At the OFR2 level, L12 Cu₃Ag (#221) shows a ΔE_f of 0.09 eV/atom.

At the r2SCAN level, IrCu₄ (#71) (remark: doubtful: it includes the strain energy of another functional's geometry) shows a ΔE_f of 0.10 eV/atom.

At the r²SCAN+rVV10 level, In₂TiS₃ (#11) shows a ΔE_f of -1.02 eV/atom.

At the PET-OMat-S+D3(BJ) (machine-learned potential) level, LiYI₄ (#2) shows a ΔE_f of -1.67 eV/atom.

At the HSE06 level, ZrAg₃ (#129) (remark: doubtful: it includes the strain energy of another functional's geometry) shows a ΔE_f of -0.02 eV/atom.

According to MACE-MPA-0 (machine-learned potential), LiMgPtPb (#216) has a ΔE_f of -0.48 eV/atom.

At the SevenNet-0 (machine-learned potential) level, FeGa (#221) shows a ΔE_f of -0.14 eV/atom.

According to rSCAN, InGaSe2 (P42/m) has a ΔE_f of -0.46 eV/atom.

At the HSE06 level, Ti₅Mo₂ (#139) shows a ΔE_f of 0.04 eV/atom.

According to PBEsol, ZnS (#156) has a ΔE_f of -0.81 eV/atom. Experiment gives ZnS (phase not stated) a formation enthalpy of -206 kJ/mol (298 K).

According to rev-vdW-DF2, Y₃ZrAs₄ (#65) has a ΔE_f of -1.51 eV/atom.

According to LDA, HfNbF6 (Fm-3m) (remark: doubtful: it includes the strain energy of another functional's geometry) has a ΔE_f of -3.13 eV/atom.

According to optB88-vdW, YCr4Cu3O12 (Im-3) (remark: doubtful: it includes the strain energy of another functional's geometry) has a ΔE_f of -2.01 eV/atom.

At the r2SCAN level, AgCu₂AsSe₄ (#121) shows a ΔE_f of -0.17 eV/atom.

According to PBEsol, Pt₃Ag₂Cu₂ (#12) has a ΔE_f of -0.02 eV/atom.

According to LDA, ordered GaInSe₁.₅Te₁.₅ (#10) (remark: doubtful: it relaxed to a cell whose proportions differ from the given one's by over 8%) has a ΔE_f of -0.31 eV/atom.

According to SevenNet-0 (machine-learned potential), InRhCo2C (P4/mmm) has a ΔE_f of -0.10 eV/atom.

At the PBEsol level, WCu₃ (#123) shows a ΔE_f of 0.19 eV/atom.

According to r²SCAN+rVV10, Ba₃Ti₂O₃S₄ (#173) (remark: doubtful: it includes the strain energy of another functional's geometry) has a ΔE_f of -2.67 eV/atom.

At the HSE06 level, Mg3Zn3S5Se (P1) (remark: doubtful: it includes the strain energy of another functional's geometry) shows a ΔE_f of -1.22 eV/atom.

At the AM05 level, Cr₇Ga (#139) (remark: doubtful: it includes the strain energy of another functional's geometry) shows a ΔE_f of 0.02 eV/atom.

At the r²SCAN+rVV10 level, Ti₂NbSn (#131) shows a ΔE_f of -0.31 eV/atom.

At the PBEsol level, V₂Cu₃Pd₃ (#69) shows a ΔE_f of 0.00 eV/atom.

At the PBEsol level, Rb₂Hg₃Pb₂S₈ (#2) shows a ΔE_f of -0.39 eV/atom.

According to r2SCAN, La₂CoPtC (#123) has a ΔE_f of -0.58 eV/atom.

According to PBEsol, ordered MgS₀.₂₅Se₀.₅Te₀.₂₅ (#21) (C222 ordering) has a ΔE_f of -1.15 eV/atom.

According to PET-OMAD-S (machine-learned potential), MoNbS4 (Pmmn) (remark: doubtful: it includes the strain energy of another functional's geometry) has a ΔE_f of -1.06 eV/atom.

According to PBEsol, PtPdCu₃ (#44) has a ΔE_f of -0.07 eV/atom.

According to PBEsol, Ca₂CdO₃ (#71) has a ΔE_f of -2.40 eV/atom.

At the PBEsol level, FeCo₃Ni₃ (#8) shows a ΔE_f of 0.00 eV/atom.

According to r2SCAN, CVMo (P3m1) has a ΔE_f of -0.35 eV/atom.

At the PBEsol level, SrCd₃Au₄ (#156) shows a ΔE_f of -0.27 eV/atom.